First-principles data

Calculations on monoclinic Ga3AlNAs3 [Pm, No. 6] (biaxially strained by -0.5% in the (001) plane) with r2SCAN yield an a of 6.178 Å, a b lattice parameter of 3.730 Å, a unit-cell parameter c of 6.611 Å, a mass density of 5.177 g/cm³, a mean nearest-neighbour (NN) spacing of 2.201 Å and a shortest As–neighbor distance in the first coordination shell of 2.354 Å.

With r2SCAN, we obtain for Ga2SbS4 [I4/m] (remark: without LO-TO splitting) a maximum zone-center phonon frequency (no LO-TO splitting) of 394 1/cm.

Calculations on SrZn2InSi [I4mm] with r2SCAN yield a formation energy per atom of -0.33 eV atom⁻¹.

With r²SCAN+D3(BJ), we obtain for orthorhombic Y2S2BrI [Pmm2, No. 25] (cell parameters taken from Sc2S2BrI) a mean nearest-neighbour (NN) spacing of 2.673 Å and a mean distance d_avg of the 6 nearest atoms from the Y site of 2.711 Å.

Calculations on tetragonal HfPd5Zn [P4/mmm, No. 123] with SG4 yield a formation energy per atom of -0.58 eV atom⁻¹.

Calculations on monoclinic MoSSe [P21/m, No. 11] (cell parameters taken from ZrSSe) with SOGGA yield a mean density of states in a window of roughly ±0.2 eV centred on E_F of 0.842 states/eV per atom.

With HSE06, we obtain for SrMgTl2 [Fm-3m] a computed band gap of 0.00 eV.

With PET-OMat-S (machine-learned potential), we obtain for orthorhombic Ba2Ir2Zn [Immm, No. 71] a formation energy per atom of -0.19 eV atom⁻¹.

Calculations on hexagonal Nb4Al3 [P6/mmm, No. 191] with r²SCAN+SOC yield a mean density of states in a window of roughly ±0.2 eV centred on E_F of 0.848 states/eV per atom.

When unstrained Au3Cu (ordered L1_2, Pm-3m) is measured, the band gap is 0 eV (metallic, no gap). Calculations on tetragonal Au3Cu [I4/mmm, No. 139] (biaxially strained by +2.4% in the (100) plane) with r2SCAN yield a computed band gap of 0.00 eV.

With HSE06, we obtain for WSi [P4/nmm] a computed band gap of 0.00 eV.

With r2SCAN, we obtain for Co2NiSn2 [R3m] a formation energy per atom of 0.33 eV atom⁻¹.

Calculations on orthorhombic Ti2SSeTe2 [Imm2, No. 44] with PBEsol yield a K_0 of 42 GPa.

Calculations on rhombohedral Mg2CdHg4Se7 [R3m, No. 160] with rev-vdW-DF2 (remark: doubtful: it includes the strain energy of another functional's geometry) yield a formation energy per atom of -0.50 eV atom⁻¹.

Calculations on tetragonal MoNbAl2 [P4/mmm, No. 123] (cell parameters taken from TiNbAl2) with LDA yield a mean density of states in a window of roughly ±0.2 eV centred on E_F of 0.708 states/eV per atom.

With r²SCAN+rVV10+SOC, we obtain for rhombohedral PbCdS2 [R-3m, No. 166] a formation energy per atom of -0.69 eV atom⁻¹.

Calculations on tetragonal Ta3WMo2 [P4/mmm, No. 123] with WC yield a mean density of states in a window of roughly ±0.2 eV centred on E_F of 0.699 states/eV per atom.

Calculations on orthorhombic MnPdPt2O6 [Cmmm, No. 65] with AM05 (remark: not the ground state) yield a magnetization M of 0.49 μ_B/atom.

Calculations on tetragonal W2Cu3Zn [P4/mmm, No. 123] with PBEsol (remark: without LO-TO splitting) yield a maximum zone-center phonon frequency (no LO-TO splitting) of 239 1/cm.

With PET-MAD-S 1.6 (machine-learned potential), we obtain for monoclinic Ag2Ga2STe3 [C2, No. 5] a Voigt–Reuss–Hill shear modulus of 15.45 GPa, an E_Hill of 41.62 GPa, a Poisson's ratio from the Hill-averaged bulk and shear moduli of 0.347, a polycrystalline longitudinal sound velocity of 3.407 km s⁻¹, a speed of sound (shear waves, polycrystal) of 1.650 km s⁻¹ and a Debye temperature from elastic wave velocities of 181.4 K.

With PBEsol, we obtain for tetragonal MgBi2 [I4122, No. 98] a lowest q = 0 optical phonon frequency ν_opt (minus sign if imaginary) of 14.52 1/cm.

Calculations on MoRuNi2 [C2/m] with BLYP yield a mean density of states in a window of roughly ±0.4 eV centred on E_F of 0.973 states/eV per atom.

Calculations on MgPb5SSe5 [P2/m] (+1.5% biaxial strain in the (001) plane) with r2SCAN yield a computed band gap of 0.69 eV.

With r2SCAN, we obtain for ZnHgO2 [R-3m] a computed minimum direct band gap of 1.107 eV.